Computed values

[harmonic transition-state theory on optB88-vdW//rev-vdW-DF2] surface reaction CCHCHCHCC* + O* ⟶ CCCHCHCC* + OH* on the Ir(100) slab (remark: the same calculation in rev-vdW-DF2 missed its lab check on barriers): log10 of the site-normalized forward rate constant in s⁻¹ at unit coverages, 200 °C = -1.8, log10 of the site-normalized forward rate constant in s⁻¹ at unit coverages, 300 °C = 0.9, log10 of the site-normalized forward rate constant in s⁻¹ at unit coverages, 400 °C = 2.9, lg(k_rev/s⁻¹) at 300 °C, site-normalised, unit coverages = -2.1
[harmonic transition-state theory on rev-vdW-DF2] surface step Si(CH₃)₂(CHCH₂)* → Si(CH₃)₂* + CH₂CH* on aluminum/copper-terminated η2-CuAl(001), cell axes b < c < a (remark: this method missed its lab check on barriers): log10 k_fwd (s⁻¹) at 200 °C = -2.5, log10 k_fwd (s⁻¹) at 300 °C = 0.6, log10 k_fwd (s⁻¹) at 400 °C = 2.7, lg(k_rev/s⁻¹) at 300 °C, site-normalised, unit coverages = 6.7
[harmonic transition-state theory on rev-vdW-DF2] reaction Co(tmeda)Cl₂* + B* → Co(tmeda)Cl* + BCl* on Co(0001), tmeda: tetramethylethylenediamine (remark: this method missed its lab check on barriers; a bond is so stretched that an adsorbate may be little more than its pieces; the path may not begin at the reactant's pose; only an estimate, as no saddle converged; further bonds break past the saddle): log10 of the site-normalized forward rate constant in s⁻¹ at unit coverages, 200 °C = 2.8, log10 of the site-normalized forward rate constant in s⁻¹ at unit coverages, 300 °C = 4.6, log10 of the site-normalized forward rate constant in s⁻¹ at unit coverages, 400 °C = 5.9
[harmonic transition-state theory on optB88-vdW//rev-vdW-DF2] reaction Ni(iPr-dad)2* → Ni(CH3CH(CH2)NCHCHNCH(CH3)CH3)(iPr-dad)* + H* on Al-terminated NiAl(100), iPr-dad: 1,4-diisopropyl-1,4-diazabutadiene (remark: the same calculation in rev-vdW-DF2 missed its lab check on barriers): log10 k_fwd (s⁻¹) at 200 °C = 1.6, log10 k_fwd (s⁻¹) at 300 °C = 3.5, log10 k_fwd (s⁻¹) at 400 °C = 4.9, lg(k_rev/s⁻¹) at 300 °C, site-normalised, unit coverages = -33.1, base-10 logarithm of the reactive sticking coefficient at 300 °C = 0.0
[harmonic transition-state theory on r2SCAN+rVV10//rev-vdW-DF2] CH₃CH(CH₃)OH* decomposition to CH₃C(CH₃)OH* and H* on the (110) face of molybdenum carrying 2.3 acetylacetonate groups per square nanometer, 1.75 nm² cell, acac: acetylacetonate (remark: the same calculation in rev-vdW-DF2 missed its lab check on clean surfaces' barriers; the layer has a lower arrangement that the search missed; the barrier may be too high, as the path starts above the reactants' lowest state; may be too fast, as any rise to the separated fragments isn't counted): log10 k_fwd (s⁻¹) at 200 °C = 2.7, log10 k_fwd (s⁻¹) at 300 °C = 4.5, log10 k_fwd (s⁻¹) at 400 °C = 5.8, log10 of the reactive uptake coefficient at 300 °C, excluding site blocking by the layer = -6.0
[harmonic transition-state theory on optB88-vdW//rev-vdW-DF2] reaction Ti(CH3CH(CH2)O)(CH3CH(CH3)O)3* → Ti(CH3CH(CH3)O)3* + CH3CH(CH2)O* on Si/Ti-terminated C54-TiSi2(131) (axes a < b < c) (remark: the same calculation in rev-vdW-DF2 missed its lab check on barriers; the saddle has no imaginary mode on a rigid slab): log10 k_fwd (s⁻¹) at 200 °C = 11.8, log10 k_fwd (s⁻¹) at 300 °C = 12.0, log10 k_fwd (s⁻¹) at 400 °C = 12.1, lg(k_rev/s⁻¹) at 300 °C, site-normalised, unit coverages = -1.6
[harmonic transition-state theory on rev-vdW-DF2] HCOOH* decomposition to CHOH* + O* over Ru(101̄5) in the presence of coadsorbed ethylcyclopentadienyl (EtCp) at 1.8 nm⁻², in-plane cell area 1.69 nm² (remark: this method missed its lab check on clean surfaces' barriers; an adsorbed state may be short-lived): log10 k_fwd (s⁻¹) at 200 °C = 4.3, log10 k_fwd (s⁻¹) at 300 °C = 5.8, log10 k_fwd (s⁻¹) at 400 °C = 6.8
[harmonic transition-state theory on r2SCAN+rVV10//rev-vdW-DF2] elementary step CHC* → CH* + C* on Ni₂Al₃(101̄1) with Al termination (remark: the same calculation in rev-vdW-DF2 missed its lab check on barriers): log10 k_fwd (s⁻¹) at 200 °C = -1.5, log10 k_fwd (s⁻¹) at 300 °C = 1.1, log10 k_fwd (s⁻¹) at 400 °C = 2.8, lg(k_rev/s⁻¹) at 300 °C, site-normalised, unit coverages = -15.3
[harmonic transition-state theory on optB88-vdW//rev-vdW-DF2] the reaction CCOH* → CCO* + H* on Al/Ru-terminated RuAl(110) (remark: the same calculation in rev-vdW-DF2 missed its lab check on barriers): log10 k_fwd (s⁻¹) at 200 °C = 5.1, log10 k_fwd (s⁻¹) at 300 °C = 6.4, log10 k_fwd (s⁻¹) at 400 °C = 7.4, lg(k_rev/s⁻¹) at 300 °C, site-normalised, unit coverages = -2.1
[harmonic transition-state theory on r2SCAN+rVV10//rev-vdW-DF2] reaction Al(iPr-amd)* → Al* + iPr-amd* on Al/Cu-terminated θ-CuAl2(101), iPr-amd: N,N'-diisopropylacetamidinate (remark: the same calculation in rev-vdW-DF2 missed its lab check on barriers; the saddle has no imaginary mode on a rigid slab; the surface itself rearranges): log10 k_fwd (s⁻¹) at 200 °C = 4.4, log10 k_fwd (s⁻¹) at 300 °C = 5.7, log10 k_fwd (s⁻¹) at 400 °C = 6.6, lg(k_rev/s⁻¹) at 300 °C, site-normalised, unit coverages = 6.1
[harmonic transition-state theory on rev-vdW-DF2] splitting of surface-bound SiBr₂I₂ into surface-bound SiBrI₂ and one bromine adatom on the molybdenum/silicon-terminated (110) face of tetragonal MoSi₂ (remark: this method missed its lab check on barriers; the barrier may be too low, as DFT didn't follow the whole path): log10 k_fwd (s⁻¹) at 200 °C = 9.9, log10 k_fwd (s⁻¹) at 300 °C = 10.4, log10 k_fwd (s⁻¹) at 400 °C = 10.7, lg(k_rev/s⁻¹) at 300 °C, site-normalised, unit coverages = 3.0, base-10 logarithm of the reactive sticking coefficient at 300 °C = 0.0
[harmonic transition-state theory on rev-vdW-DF2] SiCl₂CH₃_ad → CH₃_ad + SiCl₂_ad on NiSi(010) (Ni/Si-term., b < a < c) (remark: this method missed its lab check on barriers): log10 k_fwd (s⁻¹) at 200 °C = 2.0, log10 k_fwd (s⁻¹) at 300 °C = 3.9, log10 k_fwd (s⁻¹) at 400 °C = 5.2, lg(k_rev/s⁻¹) at 300 °C, site-normalised, unit coverages = -0.4